Calculated properties

triclinic Ag$_2$PdSnF$_8$ [P$\bar{1}$] by GGA-PBEsol (remark: doubtful) => hole effective mass (harmonic mean over directions) 3.259 m_0
tetragonal Y$_2$Sc$_2$Cu$_4$O$_4$TeSe$_3$ [I4mm] by MS0 (remark: doubtful) => hole effective mass (harmonic mean over directions) 0.618 m_0
monoclinic BiSb$_3$Se$_4$Cl$_4$ [Cm] by HSE06+D3(BJ) => hole effective mass (harmonic mean over directions) 0.799 m_0, frequency of the highest optical mode at Γ in the computed cell 233.9 cm^-1
orthorhombic Ti$_2$N$_2$O [Cmc2$_1$] by HSE (remark: doubtful) => hole effective mass (harmonic mean over directions) 1.853 m_0
WSTe [R3m], sheet, 1 layer by PBEsol+D3(BJ)+SOC => hole effective mass (harmonic mean over directions) 2.824 m_0
monoclinic Nb$_2$Sn$_3$S$_6$Se$_4$ [Cm], freestanding sheet, 1-layer by rVV10 (remark: doubtful: the gap is so narrow that the bands may be inverted) => hole effective mass (harmonic mean over directions) 0.340 m_0
PbSnSSe [Cm] by GGA-PBEsol => hole effective mass (harmonic mean over directions) 0.189 m_0, isotropic shear modulus μ (Hill approximation) 18.53 GPa, Young's modulus E in the Hill approximation 47.26 GPa, Poisson's ratio (Hill) 0.275, longitudinal sound velocity v$_l$ (polycrystalline) 2.903 km/s
Mg2Cd4Se3S2Te [Cm] by r²SCAN => hole effective mass (harmonic mean over directions) 0.413 m_0, ΔH$_{mix}$ relative to Mg$_2$Cd$_4$Se$_5$Te (Cm) and Mg$_2$Cd$_4$S$_5$Te (Cm) -1.472 meV atom⁻¹
La2SeSO2 [Cmc2_1] by r²SCAN (remark: doubtful) => hole effective mass (harmonic mean over directions) 0.732 m_0
Mg2Zn3SSe4 [R3m] by EV93 => hole effective mass (harmonic mean over directions) 0.480 m_0
rhombohedral Al$_5$PAsSb$_3$ [R3m] by LDA => hole effective mass (harmonic mean over directions) 0.208 m_0
CaMgP2Te3Se3 [P1] by r2SCAN+D3(BJ) (remark: doubtful) => hole effective mass (harmonic mean over directions) 0.987 m_0
monoclinic CaSn$_2$Br$_6$ [C2/m], freestanding sheet, 2-layer by r2SCAN-L (remark: doubtful) => hole effective mass (harmonic mean over directions) 1.976 m_0
trigonal CaMg$_2$P$_2$O$_8$ [P$\bar{3}$] by HISS (remark: doubtful) => hole effective mass (harmonic mean over directions) 3.992 m_0
orthorhombic Sr$_8$Bi$_3$SbO$_2$ [Amm2] by r²SCAN => hole effective mass (harmonic mean over directions) 0.267 m_0
orthorhombic Sn$_2$Se$_3$Te [Pmn2$_1$] by HSE12s (remark: doubtful: the gap is so narrow that the bands may be inverted) => hole effective mass (harmonic mean over directions) 0.371 m_0